NTiW (space group I4₁md), (110) surface, 4.5-Å-thick slab / r2SCAN / D(E) averaged from about 0.2 eV below to about 0.2 eV above E_F 0.846 states/eV per atom
La2MnZnN (space group P4/mmm), neutral Zn vacancy, 30-atom cell, from the pure elements / r2SCAN / formation energy 1.07 eV
HfSiW (space group Pnma), Sn_Si, 1 out of 8 / PBEsol / D(E) averaged from about 0.4 eV below to about 0.4 eV above E_F 0.409 states/eV per atom
BeCsF₃ (space group P2₁2₁2₁), (001) surface, 19.4-Å-thick slab / PBEsol / surface energy 0.12 J/m²
HfS₃Se₃Zr₂, As_S in a sheet, 1 out of 12 / r2SCAN (remark: doubtful) / E_vac − E_F 6.33 eV
VTaCSe2 (space group P3m1) / rVV10 / K_0 69 GPa
Ge₂NY₄ (space group I4/mmm), (001) surface, 22.6-Å-thick slab / r2SCAN+rVV10 / surface energy 1.04 J/m²
LiPd₂Pt (space group Cmmm) / HISS / volume per atom 14.3 Å^3/atom
VWGeSi3 (space group P4mm) / LDA (remark: doubtful: it includes the strain energy of another functional's geometry) / enthalpy of formation -0.37 eV atom⁻¹
V11Co (space group Immm) / HSE06 / D(E) averaged from about 0.4 eV below to about 0.4 eV above E_F 0.944 states/eV per atom
Ag₄PdSn (space group C2) / r2SCAN / Pd–neighbour distance averaged over the 12 closest atoms 2.919 Å / Ag–neighbour distance averaged over the 12 closest atoms 2.926 Å
TiCuAl (space group P-6m2), (11-20) surface, 4.2 Å film / PBEsol / computed bandgap energy 0.00 eV
Br₆CdCsY (space group P312), (11-20) surface, 7.2-Å-thick slab / PET-OMAD-S (machine-learned potential) / surface energy 0.10 J/m²
B₃Ru₇ (space group P6₃mc), P_B, P doping level: 8.33% / r2SCAN / D(E) averaged from about 0.4 eV below to about 0.4 eV above E_F 0.843 states/eV per atom
FInSe (space group C2/m), 2D slab, 2 layers thick / r2SCAN+D3(BJ) / cleavage energy 0.26 J/m²
FeIrZr (space group Imma) / PBEsol / D(E) averaged from about 0.4 eV below to about 0.4 eV above E_F 1.024 states/eV per atom / spin polarisation near the Fermi level -12.74 % / largest local magnetic moment (spin contribution) 1.897 μ_B
I₆Na₂Tc (space group R-3) / r2SCAN+rVV10 / lattice parameter along the a axis 7.500 Å / c 18.83 Å / theoretical density 4.915 g cm⁻³ / avg. NN distance r_NN 2.810 Å / average interlayer distance d 6.278 Å
Ru2Si, (010) film, about 8 Å thick, with W for the outermost Ru / HSE12 / computed bandgap energy 0.00 eV
As₂Ba₄NPZn₂ (space group Pm) / r2SCAN / mixing energy relative to Ba₂ZnNAs and Ba₂ZnPAs in the P21/m structure 16.93 meV per atom
Al₂Ga₂InP₅ (space group Cm), (010) surface, 3.9-Å-thick slab / HSE06 / surface energy 0.67 J/m²
CuSiO3 (space group Pmma), Te substituting for Cu, 1 in 8 / OFR2 (remark: not the ground state) / net μ_spin per cell 5 μ_B / largest local magnetic moment (spin contribution) 0.576 μ_B
ClCs₂HO (space group P2₁/m), (010) surface, 9.3-Å-thick slab / HSE06 / film thickness (nucleus to nucleus) 9.179 Å / shortest interatomic contact 0.960 Å
CsTeTl (space group P3m1), (11-20) surface, 9.9-Å-thick slab / r2SCAN / surface energy 0.16 J/m²
As₄La₅S (space group I4/mmm) / vdW-DF-cx (remark: doubtful: it includes the strain energy of another functional's geometry) / enthalpy of formation -1.75 eV atom⁻¹